Calculated properties

| Compound | Space group | System | Functional | Remark | ω_max(Γ) [cm^-1] |
|---|---|---|---|---|---|
| ScAuO₂ | R3̄m, No. 166 | - | PET-OMat-S (machine-learned potential) | without LO-TO splitting | 633 |
| BaPtZnIn | R3m | - | PET-OMAD-S (machine-learned potential) | without LO-TO splitting | 183 |
| Hf2PtS5Se | P3m1 | +1% uniaxial strain along [1-100] | PET-MAD-S 1.6+D3(BJ) (machine-learned potential) | without LO-TO splitting | 337 |
| Ti2AgAl3 | Cmmm | -0.75% biaxial strain in the (010) plane | EAM (force field) | doubtful: it relaxed to a cell whose proportions differ from the given one's by over 8%; without LO-TO splitting | 280 |
| MgLaNi2P2 | P-3m1 | - | PET-OMat-S (machine-learned potential) | without LO-TO splitting | 311 |
| Sn3HfO8 | P-4m2 | at 2.5 GPa | HSE12s | without LO-TO splitting | 801 |
| Au₃AgZn₄ | R3̄m, No. 166 | - | DFT-r2SCAN | without LO-TO splitting | 159 |
| Mg4Pt3AuGa2 | C2 | +2% biaxial strain in the (001) plane | DFT-PBEsol | without LO-TO splitting | 281 |